Computed values

Formula  Space group  System  Functional  Remark  Lattice strain perpendicular to the (100) planes [%]
monoclinic WO3  P21/c  +1.2% biaxial strain in the (100) plane  PBEsol  -  -0.781
monoclinic SnSSe  P2_1/m  -1.6% (100) biaxial strain  PBE+D3(BJ)  doubtful  1.307
monoclinic GeSiN2O  P2_1  +2% (100) biaxial strain  PBE  -  -1.157
monoclinic Nb2CN  Pm  -3% (100) biaxial strain  r2SCAN  -  2.441
tetragonal MnFeNi6  P4/mmm  +1.5% (100) biaxial strain  PBE  doubtful  -1.739